Simulation summary

[DFT (PBE)] CoCuSi2 (space group Pmn2_1): lattice parameter a = 3.413 Å, b = 5.184 Å, cell length c = 5.679 Å, ρ_calc = 5.905 g/cc, mean nearest-neighbor separation = 2.294 Å
[DFT (PBEsol)] LaYSc2O6 (space group P-3m1): reciprocal of the direction-averaged inverse hole effective mass = 1.611 m_e
[DFT (PBEsol)] NbRu (space group P4/mmm), P = 3 GPa: lattice parameter a = 3.018 Å, cell length c = 3.353 Å, ρ_calc = 10.54 g/cc, mean nearest-neighbor separation = 2.714 Å, shortest Ru nearest-neighbour distance = 2.714 Å, longest center-to-vertex distance in the Ru coordination polyhedron = 3.353 Å [measured: NbRu (β' martensite, tetragonal, P4/mmm) at ambient pressure: a = 3.11 Å (intermediate-temperature phase)]
[MACE-MPA-0+D3(BJ) (machine-learned potential)] P4O3S3 (space group C2) (remark: without LO-TO splitting): highest optical phonon frequency at Γ = 664 cm-1